compound, system, functional, "d_Cl-Hf (new bond, product) [Å]"
(100)-oriented HfF4 surface, "ligand transfer F* + TiCl4 → Cl* + TiFCl3, which hands Cl to a top Hf atom (originally bonded to 6 F; already with 1 Cl in place of as many F), 1.52 nm² cell", r2SCAN+rVV10, 2.41